First-principles data

Calculations on triclinic In2AlGaS4 (P1, no. 1) with DFT-PBEsol yield a mh* (harmonic average over directions) of 0.474 m_0, a VRH shear modulus G of 21.85 GPa, a VRH Young's modulus of 54.32 GPa, a Poisson's ratio (Voigt–Reuss–Hill average) of 0.243 and a polycrystalline longitudinal sound velocity of 3.968 km s⁻¹.
With AK13, we obtain for CsKAuP (P21/m) a CBM effective mass of 0.47 m_0.
Calculations on monoclinic Hf3TaS6Te2 (C2/m, no. 12) with HSE06+D3(BJ) yield a formation enthalpy of -1.4 eV/atom.
With MS-B86bl, we obtain for monoclinic WAs2 (C2/m, no. 12) ((001) plane strained biaxially by -0.5%) an electronic density of states near the Fermi level (within about 0.2 eV) of 0.358 states/eV per atom, a total energy per atom referenced to zero strain of 0.858 meV atom⁻¹ and a mean in-plane stress (negative in compression) of -1.607 GPa.
Calculations on AcAg2BS4 (I222) (-1.2% uniaxial strain along [100]) with DFT (r2SCAN) yield a volume of 20 Å^3/atom.
With r²SCAN+D3(BJ), we obtain for monoclinic InSe (C2/m, no. 12) (ε = -4.5% along [001], all other strain components zero) (remark: doubtful: it relaxed to a cell whose proportions differ from the given one's by over 8%) a min. optical phonon freq. at Γ (imag. as negative) of 57.60 1/cm.
Calculations on cubic MgTiIrIn (F-43m, no. 216) with PET-OMAD-S (machine-learned potential) (remark: without LO-TO splitting) yield a highest-frequency Γ mode without LO–TO splitting of 309 1/cm.
Calculations on monoclinic Ge3Si6C (Cm, no. 8) (+1.5% [001] uniaxial strain) with MACE-MPA-0 (machine-learned potential) yield a min. optical phonon freq. at Γ (imag. as negative) of 97.54 1/cm.
With DFT (r2SCAN), we obtain for orthorhombic Al3PAsSb (C222, no. 21) a min. optical phonon freq. at Γ (imag. as negative) of 80.25 1/cm, a mean κ_lat (T = 300 K) of 33.44 W/(m·K) and a κl,avg (300 K, no isotope scattering) of 33.92 W/(m·K).
Calculations on hexagonal Na3Ba3P2Sb (P-62m, no. 189) with DFT (r2SCAN) (remark: doubtful) yield a one-third of the trace of the high-frequency dielectric tensor of 7.677 and a n∞ (orientational average) of 2.771.
Calculations on K2FeGeTe4 (I-42m) (-1% uniaxial strain along [001]) with DFT (r2SCAN) yield a net magnetic moment μ of 0.5 μB per atom.
With LDA (VWN)+SOC, we obtain for MgZrAuPd (F-43m) an electronic density of states near the Fermi level (within about 0.2 eV) of 0.691 states/eV per atom and a mean Fermi velocity ⟨vF⟩ of 4.549 10⁵ m/s.